DFT-LDA predicts that tetragonal Cu2Te (cuprous telluride) [P4/nmm] has a density of states N(E) averaged over approximately E_F ± 0.2 eV of 0.280 states/eV per atom.
r2SCAN meta-GGA gives Ti2CoCu [P4/mmm] (on the lattice of Ti2CoAu) (remark: doubtful) a density of states N(E) averaged over approximately E_F ± 0.2 eV of 0.799 states/eV per atom, an average band velocity magnitude at E_F of 2.851 10⁵ m/s, a near-E_F spin polarization of 11.66 % and a largest atomic spin magnetic moment of 1.568 μB.
rev-vdW-DF2 gives monoclinic WInOBr4 [C2/m] (ε_biax = -1.5% in the (100) plane) a density of states N(E) averaged over approximately E_F ± 0.2 eV of 0.810 states/eV per atom, a strain energy of 5.680 meV/atom and a mean biaxial stress (tension positive) of -2.388 GPa.
MS1 gives trigonal niobium molybdenum nitride Nb3MoN2 [P3m1] a density of states N(E) averaged over approximately E_F ± 0.2 eV of 0.492 states/eV per atom.